Calculated properties

N at a Σ = 11 (113)[1-10] symmetric tilt GB in body-centred cubic Mo, one solute atom per 0.99 nm² | r2SCAN (remark: not checked against measurements) | segregation energy to the free surface from an interstitial site in bulk molybdenum, solute left where cleavage leaves it (negative if bound) -2.20 eV
interfacial O in the Mo(110)/N-TiN(111) coincidence interface (N-terminated TiN), one solute atom per 0.98 nm², matched at 14:13 surface cells, rotated by 0.8°, TiN strained by 0.2% and -2.7% | r2SCAN (remark: not checked against measurements; an idealized interface, with no sites tried inside the TiN; the fracture surfaces are metastable) | EFS^seg, bulk Mo interstitial site to TiN fracture surface (negative if bound) -0.41 eV